Calculated properties

We ran r²SCAN on Mg$_4$P$_2$Ru$_5$ [Pbam, no. 55] and found that its ratio of absorption cross-section to particle volume for a small sphere suspended in water at wavelengths of 400 to 700 nm is 16 μm²/μm³ and its ratio of absorption cross-section to particle volume for a small sphere suspended in water at wavelengths of 700 to 1350 nm is 7.5 μm²/μm³.
When C$_4$Nb$_3$Ti [Cmmm, no. 65] is calculated with r²SCAN, the ratio of absorption cross-section to particle volume for a small sphere suspended in water at wavelengths of 400 to 700 nm is 14 μm²/μm³ and the ratio of absorption cross-section to particle volume for a small sphere suspended in water at wavelengths of 700 to 1350 nm is 9.6 μm²/μm³.
We ran r²SCAN on Sc2Cu4Ga3 [Cmce] and found that its ratio of absorption cross-section to particle volume for a small sphere suspended in water at wavelengths of 400 to 700 nm is 22 μm²/μm³ and its ratio of absorption cross-section to particle volume for a small sphere suspended in water at wavelengths of 700 to 1350 nm is 4.2 μm²/μm³.
When Au3Sn2Bi2 [C2/m] is calculated with r2SCAN+rVV10, the ratio of absorption cross-section to particle volume for a small sphere suspended in water at wavelengths of 400 to 700 nm is 12 μm²/μm³ and the ratio of absorption cross-section to particle volume for a small sphere suspended in water at wavelengths of 700 to 1350 nm is 3.3 μm²/μm³.
We ran r²SCAN on CNb$_2$P [P6$_3$/mmc, no. 194] and found that its ratio of absorption cross-section to particle volume for a small sphere suspended in water at wavelengths of 400 to 700 nm is 13 μm²/μm³ and its ratio of absorption cross-section to particle volume for a small sphere suspended in water at wavelengths of 700 to 1350 nm is 5.3 μm²/μm³.
When B$_6$Ba$_2$Ni$_9$ [R-3c, no. 167] is calculated with r²SCAN, the ratio of absorption cross-section to particle volume for a small sphere suspended in water at wavelengths of 400 to 700 nm is 19 μm²/μm³ and the ratio of absorption cross-section to particle volume for a small sphere suspended in water at wavelengths of 700 to 1350 nm is 5.9 μm²/μm³.
We ran r²SCAN on Ag$_2$CaIn$_3$ [Immm, no. 71] and found that its ratio of absorption cross-section to particle volume for a small sphere suspended in water at wavelengths of 400 to 700 nm is 15 μm²/μm³ and its ratio of absorption cross-section to particle volume for a small sphere suspended in water at wavelengths of 700 to 1350 nm is 2.8 μm²/μm³.
When HfCu4Al8 [I4/mmm] is calculated with r²SCAN, the ratio of absorption cross-section to particle volume for a small sphere suspended in water at wavelengths of 400 to 700 nm is 10 μm²/μm³ and the ratio of absorption cross-section to particle volume for a small sphere suspended in water at wavelengths of 700 to 1350 nm is 3.3 μm²/μm³.